Simulation summary

Q: What does DFT (r2SCAN) give for tetragonal Co2N3NbSr (P4/nmm)?
A: The ρ_calc is 6.52 g/cm3, the decomposition energy (negative if stable) is 228 meV/atom, the cohesive energy Ec is 5.11 eV per atom and the electronic density of states at the Fermi level N(EF) is 0.42 per eV per atom.

Task: estimate the r²SCAN+rVV10 result for monoclinic SbSc2Te5 (P2/m).
Answer: ρ_calc 5.66 g/cm3, decomposition energy (negative if stable) 19 meV/atom and cohesive energy Ec 3.89 eV per atom